DFT results

Crystal, Symmetry, Case, Functional, Remark, Result, experiment
CdBr2, -, "sheet, +1.5% biaxial strain in its plane", PBEsol, without LO-TO splitting, ω_max(Γ) 172 1/cm, -
NbWS4, -, "sheet, +1.2% biaxial strain in its plane", PBE, -, average distance from each atom to its closest neighbor 2.439 Å; out-of-plane distance between the outermost atoms 3.111 Å; shortest center-to-vertex distance in the Nb coordination polyhedron 2.467 Å; longest Nb bond length in the first coordination shell 2.498 Å, -
1T-SnSe2, P-3m1, -, HSE03, -, computed E_gap 0.81 eV, band gap 1.0 eV (n-type)
PrOCl, P4/nmm, -, r2SCAN, -, net magnetic moment μ 0.67 μB/atom, -
ZrNb2TiSi4, Pmm2, -, PBE+SOC, "doubtful: the k-mesh, or the interpolation on it, may be too coarse", density of states N(E) averaged over approximately E_F ± 0.2 eV 0.481 states/eV per atom, -
Tl3NbS2Se2, Fmm2, (001) plane strained biaxially by -2.4%, PBEsol, -, lattice constant a 10.21 Å; lattice constant b 10.97 Å; unit-cell edge length c 7.844 Å; theoretical density 7.020 g/cm^3; average distance from each atom to its closest neighbor 2.582 Å; shortest center-to-vertex distance in the Tl coordination polyhedron 3.002 Å, -
Hf2Sb2TeSe, P21/m, at 3 GPa, HSEsol, -, computed E_gap 0.00 eV, -
Ag2Cu3NiSn2, Pm, +3% biaxial (100) strain at constant perpendicular cell length, PBE, -, average distance from each atom to its closest neighbor 2.713 Å; shortest center-to-vertex distance in the Sn coordination polyhedron 2.685 Å; longest Sn bond length in the first coordination shell 3.253 Å, -